Simulation summary

We ran r²SCAN on a Ge dangling bond (backed by three O) near the interface of GeO2 on Ge(111) (5.9 Å into the amorphous GeO2 from interface 2, total charge 0, reaction: Ge• + H2 → Ge-H + H) (remark: one path at one site in one model; not checked against measurements) and found that its initial-state energy relative to the isolated neutral dangling bond and gas-phase H₂ is -0.02 eV, its apparent reaction barrier measured from the isolated neutral dangling bond and gaseous H₂ is 1.04 eV, its final-state energy relative to the isolated neutral dangling bond and gas-phase H₂ is 0.98 eV and its reaction energy ΔE_r with non-interacting reactants and non-interacting products is 1.05 eV.

We ran PBEsol on r2SCAN geometries on Si interstitial in a-TiSi (largest interstitial voids as initial sites, relaxed, arithmetic mean over sites) (remark: not checked against measurements; a learned potential made the glass) and found that its E_sol (ref. bulk Si) is 0.19 eV.